(0001) surface of ruthenium with all fcc hollow sites occupied by hydrogen atoms, bis(cyclopentadienyl)ruthenium adsorbed, 1.01 nm² supercell / transition-state theory on optB88-vdW//r2SCAN+rVV10 (remark: not checked against measurements; another reaction may be faster) / Arrhenius activation energy for molecular desorption (250 °C) 0.56 eV / log10 of the rate constant for non-dissociative desorption in s⁻¹ at 150 °C 9.3 / log10 of the rate constant for non-dissociative desorption in s⁻¹ at 250 °C 10.6 / log10 of the rate constant for non-dissociative desorption in s⁻¹ at 350 °C 11.4 / log10 of the rate constant for non-dissociative desorption in s⁻¹ at 450 °C 12.0
(101)-oriented α-cristobalite SiO2 capped with 4.9 NH2 per nm² of surface, Mo(CO)6 adsorbed, 1.63 nm² supercell / transition-state theory on r2SCAN+rVV10 (remark: not checked against measurements; the slab has a lower form; the surface is metastable, as it has a lower form) / Arrhenius activation energy for molecular desorption (250 °C) 0.41 eV / log10(A_des / s⁻¹) for molecular desorption at 250 °C 16.7 / log10 of the rate constant for non-dissociative desorption in s⁻¹ at 150 °C 11.8 / log10 of the rate constant for non-dissociative desorption in s⁻¹ at 250 °C 12.7
bare TiN(100), bis(ethylcyclopentadienyl)ruthenium adsorbed on a full inhibitor layer of benzaldehyde (bound by benzaldehyde → benzaldehyde*; 2.2 per nm²), less one molecule per cell,, 1.78 nm² cell / transition-state theory on r2SCAN+rVV10 (remark: not checked against measurements; with estimated vibrations) / Arrhenius activation energy for molecular desorption (250 °C) 1.45 eV / log10(A_des / s⁻¹) for molecular desorption at 250 °C 18.2 / log10 of the rate constant for non-dissociative desorption in s⁻¹ at 150 °C 0.9 / log10 of the rate constant for non-dissociative desorption in s⁻¹ at 250 °C 4.3 / log10 of the rate constant for non-dissociative desorption in s⁻¹ at 350 °C 6.5
amine-functionalized monoclinic HfO2(001) bearing 3.8 bridging NH2 and 3.8 bridging OH groups per square nanometer, HfCl4 adsorbed, 1.06 nm² supercell / transition-state theory on r2SCAN+rVV10 (remark: not checked against measurements; the slab has a lower form) / Arrhenius activation energy for molecular desorption (250 °C) 2.29 eV / log10(A_des / s⁻¹) for molecular desorption at 250 °C 17.4 / log10 of the rate constant for non-dissociative desorption in s⁻¹ at 150 °C -9.8 / log10 of the rate constant for non-dissociative desorption in s⁻¹ at 250 °C -4.6 / log10 of the rate constant for non-dissociative desorption in s⁻¹ at 350 °C -1.1 / log10 of the rate constant for non-dissociative desorption in s⁻¹ at 450 °C 1.4
bare W(110) slab, MoCl5 adsorbed on a full inhibitor layer of benzenethiol (bound by PhSH → C6H5S* + ½ H2; 2.0 per nm²), less one molecule per cell,, 1.48 nm² supercell / transition-state theory on rev-vdW-DF2//r2SCAN+rVV10 (remark: not checked against measurements; with estimated vibrations) / Arrhenius activation energy for molecular desorption (400 °C) 6.32 eV / log10 of the rate constant for non-dissociative desorption in s⁻¹ at 250 °C -42.2 / log10 of the rate constant for non-dissociative desorption in s⁻¹ at 400 °C -28.6 / log10 of the rate constant for non-dissociative desorption in s⁻¹ at 550 °C -20.0